DFT results

Task: estimate the r2SCAN meta-GGA result for a silicon-on-carbon antisite paired with a silicon-on-carbon antisite in 4H-SiC (4H polytype, charge 0, Cs symmetry, local vibrational mode: the 3rd highest of 5, in a phonon gap).
Answer: fraction of the mode's kinetic energy localized on the defect's Si atom 0.43, fraction of the mode's kinetic energy on one Si atom 2.14 Å from the defect Si (larger fraction of 2 such atoms) 0.22, fraction of the mode's kinetic energy on a Si atom 2.14 Å from the defect Si (smaller fraction of 2 such atoms) 0.19 and angle of the mode eigenvector to the crystallographic c axis at the defect's silicon atom 87 degrees

Q: What does r2SCAN meta-GGA give for boron incorporated on the gallium sublattice in wurtzite GaN (P63mc) (charge +1, C3v symmetry, local vibrational mode: the 3rd highest of 6, mostly of atoms other than the defect's B, in a phonon gap)?
A: The proportion of the vibrational mode's kinetic energy carried by an N neighbour 1.53 Å away from the B of the defect (greater share of 2 such neighbours) is 0.32, the proportion of the vibrational mode's kinetic energy carried by an N neighbour 1.53 Å away from the B of the defect (lesser share of 2 such neighbours) is 0.30 and the mode kinetic energy fraction on N at 1.54 Å from the defect's B is 0.30.